Cl in I4/mmm by vdW-DF2 => density of states within about 0.2 eV of the Fermi level 0.548 states/eV per atom, mean Fermi velocity 9.533 10⁵ m/s
AuAlSnSe₄ in C2, chemically ordered, I-4 by TASK => onset of strong absorption (10 per μm) 1.809 eV, reflectance at 589 nm 25.77 %, refractive index at 589 nm 2.785, extinction coefficient at 589 nm 0.826, refractive index at 193 nm 2.226, extinction coefficient at 193 nm 1.405